r²SCAN+rVV10 gives TiO2:Mg,Sb (α-PbO2 type, 4 Mg_Ti + 8 Sb_Ti per 12 f.u.) (fully optimized lattice, most stable atomic arrangement found) (remark: this method missed its lab check; these methods wrongly put other TiO2 phases below rutile; the α-PbO2-type cell's phonons weren't tested) an energy relative to the rutile phase of 177.5 meV per formula unit. HSE06 on r²SCAN+rVV10 geometries predicts that TiO2:Mg,Sb (α-PbO2 type, 2 Mg_Ti + 4 Sb_Ti per 12 f.u.) (fully optimized lattice, most stable atomic arrangement found) (remark: the same calculation in r2SCAN+rVV10 missed its lab check; these methods wrongly put other TiO2 phases below rutile; the α-PbO2-type cell's phonons weren't tested) has an energy relative to the rutile phase of 30.4 meV per formula unit.